{"formula": "Cr4GeSe8", "sg": "R-3m", "xc": "r²SCAN", "unit cell dimension a [Å]": 7.183, "unit-cell parameter c [Å]": 19.19}
{"formula": "Cs2NaGaF6", "sg": "R-3m", "case": "Sr substituting for Cs (19-fold site), 1 in 8", "xc": "HSE06", "remark": "doubtful: two programs disagree under PBEsol", "largest local magnetic moment (spin contribution) [μ_B]": 0.223}
{"formula": "Mo-Ru compound Mo3Ru5", "sg": "P-6m2", "xc": "HISS", "mean density of states in a window of roughly ±0.2 eV centred on E_F [states/eV per atom]": 0.679}
{"formula": "Ta-Cu-Ga compound Ta4CuGa", "sg": "I422", "case": "Ni_Cu defect, 1 of 4 replaced", "xc": "PET-OMat-S (machine-learned potential)", "substitutional energy [eV]": -0.78}